Q: What does PBEsol on HSE06 geometries give for Cl on C's site next to a vacancy of C in 4H-SiC in P63mc (4H polytype, charge +2, spin 1/2, on the quasi-cubic site of C and the quasi-cubic site of C, about C1 symmetry, nucleus: C with 4 Si at 1.88 to 2.01 Å, 4.62 Å from the atom with the most spin)?
A: The isotropic ¹³C hyperfine coupling constant is 38.3 MHz, the dipolar part of the ¹³C hyperfine interaction, (A∥ − A_iso)/2 is 5.12 MHz and the atomic spin population (Voronoi partitioning) is 0.054 electrons.